Simulation summary

Task: estimate the r2SCAN+D4 result for a (110) film of InAs (about 9 Å thick).
Answer: electron affinity 3.95 eV

Q: What does AM05 give for N substituting for C in Ca2Y2CAs2 (space group P-6m2) (1 in 4) (remark: doubtful: the average over energy may be far from the value at the Fermi level itself, and can even change the other way)?
A: The electronic density of states near the Fermi level (within about 0.4 eV) is 0.178 states/eV per atom.